Q: What does r2SCAN+rVV10 give for a surface Co atom (bonded to 9 Co, and to Si of the adsorbate; level with the adsorbate-free surface's top heavy atom) beside the adsorbed product of the step SiCl4 → SiCl3* + Cl* on Co(0001) (clean surface) (adsorbed at an areal density of 1.19/nm²) (remark: the product may have lower forms)?
A: The min. Co-Co bond distance is 2.39 Å, the maximum Co–Co bond length is 2.50 Å and the distance from surface Co to the bonded Si atom of the adsorbate is 2.18 Å.